First-principles data

Q: What does r2SCAN+rVV10 give for K2CdU2Se6 (space group C2/m)?
A: The local magnetic moment on U is 2.03 μB.